Calculations on Al incorporated on the Si sublattice (Al(Si)) (next to 2 Si, 3 Ti and 4 Zr) in ordered Zr0.5Ti0.5Si [#26] (1/16 substitution) with r2SCAN yield a substitution energy of 0.82 eV.

Calculations on Ti incorporated on the Hf sublattice (Ti(Hf)) (site 2 of 2) in ZrHf2Se3Te3 [#156] (1/8 substitution) with PBE+D3(BJ) yield a substitution energy of 0.57 eV.

Calculations on Br incorporated on the Te sublattice (Br(Te)) (site 1 of 4) in Mo3WSe4Te4 [#156] (1/16 substitution) with rev-vdW-DF2 yield a substitution energy of 0.21 eV.

With LDA, we obtain for Co incorporated on the Ga sublattice (Co(Ga)) in ordered Sc0.75Ga0.25N [#166] (1/4 substitution) (remark: doubtful: it includes the strain energy of another functional's geometry) a substitution energy of 0.65 eV.

Calculations on In substituting for Ga in GaAl3N4 [P3m1] (1 in 4) with PBEsol yield a substitution energy of 1.87 eV.

With LDA, we obtain for As incorporated on the P sublattice (As(P)) (site 3 of 3) in a sheet of silicon phosphide (SiP) (1/18 substitution) (remark: doubtful: it includes the strain energy of another functional's geometry) a substitution energy of 0.22 eV.

With PBEsol, we obtain for B incorporated on the Ga sublattice (B(Ga)) in gallium nitride (GaN) (1/18 substitution) a substitution energy of 0.22 eV.

With PBE, we obtain for Ge substituting for Si in stishovite (SiO2) [P42/mnm] (1 in 8) (remark: doubtful: it includes the strain energy of another functional's geometry) a substitution energy of 3.59 eV.